Calculated properties

Task: estimate the MACE-MPA-0 (machine-learned potential) result for Ta2WSiC4 in P3m1 (-0.8% biaxial strain in the (0001) plane).
Answer: E_strain 1.136 meV/atom and average in-plane normal stress (+ tensile, − compressive) -1.813 GPa

Task: estimate the vdW-DF3-opt1 result for CsLiCu2Br4 in I222, no. 23 (-1% [100] uniaxial strain).
Answer: E_strain 0.210 meV/atom and applied uniaxial stress (σ > 0 for tension) -0.164 GPa

Task: estimate the PET-MAD-S 1.6 (machine-learned potential) result for rhombohedral aluminum carbide (+2% [11-20] uniaxial strain).
Answer: E_strain 3.649 meV/atom and applied uniaxial stress (σ > 0 for tension) 5.046 GPa

Task: estimate the DFT-r2SCAN result for CsPSSe2 in Immm (-1.6% uniaxial strain along [100]).
Answer: E_strain 0.768 meV/atom and applied uniaxial stress (σ > 0 for tension) -0.470 GPa